DFT results

1. alpha-quartz SiO2 [P3_221], Ag replacing Si (Ag_{Si}), net spin 1 μB at charge -2 and 0 μB at charge -3, in a metastable form at charge -3: HSE06 (remark: an unsure charge correction) ΔQ (-2/-3) 7.62 amu^½ Å, largest shift in atomic position between the relaxed -2 and -3 charge states 0.73 angstrom
2. o-HfO2 [Pca2_1], pair made of Ti replacing Hf and F replacing O (Ti_{Hf}–F_{O}), charge +2, spin 1/2, on the O site with 3 Hf at a mean 2.10 Å, about C1 symmetry, nucleus: O with 1 Ti at 1.88 Å and 2 Hf at 2.26 to 2.51 Å, 2.23 Å from the atom with the most spin: PBEsol on HSE06 geometries (remark: the electron may be partly the host's own) isotropic ¹⁷O HFCC -31.0 MHz, ¹⁷O dipolar hyperfine coupling T (A∥ = a_iso + 2T) -56.0 MHz, nuclear quadrupole coupling constant of ¹⁷O -4.93 MHz, Voronoi spin population of the atom 0.367 electrons
3. corundum (Al2O3), pair made of Zn replacing Al and F replacing O (Zn_{Al}–F_{O}), in its lowest form at each charge: r2SCAN (remark: its two charges lie on unlike sites or axes; not checked against measurements) (0/2−) transition level above the valence band 6.71 eV, pressure derivative of the (0/-2) level position above the valence-band maximum 19 meV/GPa, linear pressure coefficient of E_CBM − ε(0/-2) 31 meV/GPa
4. the reaction SiIN(CH3)2* → N(CH3)2* + SiI* on Si-terminated Mo5Si3(110): optB88-vdW//rev-vdW-DF2 (remark: the same calculation in rev-vdW-DF2 missed its lab check) activation energy from the adsorbed reactant 0.93 eV
5. wurtzite GaN, Rh interstitial (Rh_{i}), charge +1, spin 1, about C3v symmetry, nucleus: Ga with 4 N at 1.84 to 2.13 Å and 1 Rh at 2.30 Å, 2.3 Å from the atom with the most spin, mean of 3 alike: DD-PBE0 on HSE06 geometries (remark: the isotropic part lacks core polarization) ⁶⁹Ga isotropic hyperfine coupling -36.0 MHz, ⁶⁹Ga anisotropic hyperfine parameter b (A∥ = a + 2b) 1.38 MHz
6. N_O point defect close to the interface of amorphous Al2O3 on amorphous InGa3Zn2O8, 2.5 Å into the amorphous InGa3Zn2O8 from interface 1: TASK (remark: one site in one model; shallow levels aren't counted; includes a wider rearrangement of the stack; a more oxidized form may be more stable) stable charge state at the VBM of amorphous InGa3Zn2O8 5 e, stable charge q with the Fermi energy at the amorphous InGa3Zn2O8 conduction-band edge -1 e
7. aqueous cleavage of the Si-O bond of Si(OH)3-OAl(OH)3⁻ (a cluster model of a silicate of Al) by F⁻, 3 further explicit waters, etchant at 1 mol/L, associative path: PBE0-D3(BJ)/SMD//B3LYP-D4 (remark: this method missed its lab check; continuum solvation is poor at so high a charge; includes the metal's uptake of water; the metal may hold too few waters; forms with a further bridge, which can be much lower, were left out) ΔG of the first intermediate (adduct) vs. separated reactants at 25 °C 62.8 kJ/mol, relative free energy of the second transition structure (H transfer) at 25 °C, with the sum of the isolated reactants set to zero 88.1 kJ/mol, ΔG(separated reactants → adduct Int2) at 25 °C 76.9 kJ/mol, Gibbs free energy of TS3 (Si-O bond cleavage) relative to the separated reactants at 25 °C 97.7 kJ/mol
8. amorphous InGaZnO4 surface with OH at an areal density of 6.9 nm⁻², surface O atom (bonded to Ga, and to Ti of the adsorbate; 0.3 Å below the adsorbate-free surface's top heavy atom; one of 2 alike) beside the adsorbed product of the step O-H* + O-Ti(OiPr)3* → (O)2Ti(OiPr)2* + iPrOH (earlier: Ti(OiPr)4 binds at O-H and loses OiPr as iPrOH), coverage 0.86 per nm²: r2SCAN+rVV10 (remark: one small patch, and a learned potential made the glass; the surface is metastable, as it has a lower form; the product may have lower forms) internuclear distance of the oxygen-gallium bond 1.81 angstrom, O–Ti bond length to the adsorbate 1.79 angstrom
9. adsorbate-free Si(001)-2×1 with SB steps in the rebonded configuration, reaction C2H2(g) → C2H2* (addition to dangling bonds; one C atom bonds to each site) at two neighbouring rebonded atoms at a step's foot (bare Si and bare Si), 4.73 nm² cell: RPBE//r2SCAN+rVV10 (remark: r2SCAN+rVV10 missed its lab check on barriers; a barrierless path may exist; a higher saddle may lie on the way; a lower path may exist; a structure isn't fully relaxed; its electronic state is in doubt; the saddle may be that of another motion; the steps were kept buckled, though a level form with spins is lower in some methods) energy barrier of the reverse step 2.25 eV
10. a parallel bilayer of CdI2-type ZnCl2 on PtS2 sliding from AbC AbC to AbC BcA stacking, sites lettered from the bottom, anions in capitals, strained to a common lattice: optB86b-vdW (remark: not checked against measurements) in-plane lattice parameter a 3.542 angstrom, shift in the vacuum electrostatic potential step, Δ(V_above − V_below) -66.2 mV, magnitude of ΔP_2D/2 on switching (out-of-plane dipole per unit area) 0.293 pC/m, peak interlayer shear stress out of AbC AbC stacking 312 MPa
11. orthorhombic RhSi [Pnma], P bound to the Si vacancy: r2SCAN+rVV10 on rescaled r2SCAN geometries (remark: not checked against measurements; the lowest interstitial has a host atom off its site, which may take a high barrier to reach; in the undisturbed crystal it would dissolve less, bind to vacancies more strongly and perhaps move faster) common logarithm of the vacancy content per matrix atom that puts half of the P in P–vacancy complexes at 100 °C -74.8, common logarithm of the vacancy content per matrix atom that puts half of the P in P–vacancy complexes at 400 °C -41.4, common logarithm of the vacancy content per matrix atom that puts half of the P in P–vacancy complexes at 800 °C -25.9
12. dissociation of Ni(CO)4* into Ni(CO)3* and CO* on the Si-terminated NiSi2(111) slab precovered by CH3 at 5.2 per nm², 1.15 nm² cell: RPBE//rev-vdW-DF2 (remark: any barrier to entering the layer is left out) transition-state energy relative to the gas-phase reactant 1.88 eV